DFT results

With r²SCAN+rVV10, we obtain for triclinic NH4Na2Tl3Be2InAlF14 [P1] a ρ of 5.24 g cm⁻³.
With DFT (PBEsol), we obtain for Sc2TiNbCN3 [P63mc] a heat of formation of -1.69 eV per atom.
With r2SCAN meta-GGA, we obtain for trigonal Ta2Nb2V7Ge [P-3m1] a shear modulus μ of 72 GPa and a Young's modulus of elasticity of 192 GPa.
With r²SCAN+rVV10, we obtain for rhombohedral Tl3LaIn6Sn6Te18 [R32] a shear modulus μ of 6 GPa and a Young's modulus of elasticity of 16 GPa.
With DFT (PBEsol), we obtain for Rh4Zn3Al [Im-3m] a ρ of 10.05 g cm⁻³, an energy above the convex hull of competing phases of 7 meV/atom and an electronic density of states at the Fermi level N(E_F) of 0.38 per eV per atom.
With r2SCAN meta-GGA, we obtain for tetragonal CaCo2B2 [I4/mmm] a heat of formation of -0.35 eV per atom.
With r2SCAN meta-GGA, we obtain for tetragonal MnCo2Ga3 [P4/mmm] a volume of 12.4 Å^3/atom.
With r2SCAN meta-GGA, we obtain for hexagonal W3B2C2 [P63/mmc] a volume of 10.0 Å^3/atom.
Calculations on Rb2Mn3S4 [Ibam] with HSE06 hybrid DFT yield a calculated smallest direct gap of 3.56 eV.
Calculations on ZrNb2C3 [P-3m1] with r2SCAN meta-GGA yield a resistivity ρ at 300 K of 43.3 uOhm cm.
With r²SCAN+rVV10, we obtain for alpha-quartz GeO2 [P3121] a ρ of 4.39 g cm⁻³ and a cohesive energy E_c of 5.05 eV per atom. As measured, GeO2 (P3121) has a density of 4.228 g/cm³ (α-quartz type, 298 K) and a cohesive energy of 4.9094 eV per atom (hexagonal, 0 K).
Calculations on triclinic Sr2RuC18H18Br6 [P-1] with the Bethe-Salpeter equation (on r²SCAN's bands) yield a BSE binding energy of the lowest singlet exciton of 1.990 eV, a singlet–triplet exchange splitting of the lowest exciton of 481.6 meV and an E(first non-dark singlet) − E(S_1) of 1847 meV.